r2SCAN predicts that the Lu4Cu3Ag(111) surface (Im-3m) has a surface energy of 1.41 J/m2.
HSE06 predicts that Ga8BiAs7 (F-43m) has a theoretical Eg (with SOC) of 0.25 eV.
r2SCAN predicts that a neutral nitrogen vacancy defect in Al12C3N8 (R3m) has a net moment change per monovacancy (ΔM_vac) of 0.00 μ_B.
r2SCAN (on a learned potential's structures, which DFT didn't relax again where its forces were small, with any size correction from that potential's own relaxations) gives CdTiO3 (R3c) (ion: O, by: vacancy, directions: 3) an activation barrier for oxygen vacancy migration in three dimensions of 0.40 eV.
r2SCAN gives HfZr3Pd2 (Fd-3m) a magnetic moment of 0.00 μ_B/atom.
r2SCAN+rVV10 gives KPt2ZnGa2 (P4/nmm) a ρ of 8.60 g/cm^3, an E_compound − E_competing phases of 70 meV/atom, a crystal binding energy relative to isolated atoms of 3.95 eV atom⁻¹ and a N(EF) of 0.28 per eV per atom.
r2SCAN+rVV10 gives the Rb5Ce2GdS8(20-1) surface (C2/m) a surface energy of 0.44 J/m2.
r2SCAN predicts that the CsTe2O6(02-21) surface (R-3m) has a surface energy of 0.71 J/m2.
r2SCAN gives Ti2AgN (P4/nmm) a volume per atom of 13.5 Å3/atom.
LDA against the same mixture relaxed again gives CsBe2ScAl6V2O18 (R-3m) (compare: mixture) a ΔE_LDA vs. competing-phase mixture of 45 meV/atom.
r2SCAN gives AlRhO3 (R3c) a magnetic moment of 0.00 μ_B/atom.
r2SCAN gives BaTm2O4 (Cmcm) (remark: 4f moments left out) a magnetic moment of 0.00 μ_B/atom.